DFT results

Q: What does PBEsol give for KLaO4Zr in P4/nmm, No. 129?
A: The wavenumber of the lowest-lying optical phonon at the Brillouin zone centre (negative if imaginary) is 37.48 cm^-1.